Within r2SCAN meta-GGA, Cs$_2$Rh$_2$NiS$_4$ in Fmmm is found to have an a of 6.098 Å, a unit cell dimension b of 10.15 Å, a lattice parameter c of 14.92 Å, a ρ$_{calc}$ of 4.734 g/cc and an avg. NN distance r$_{NN}$ of 2.541 Å.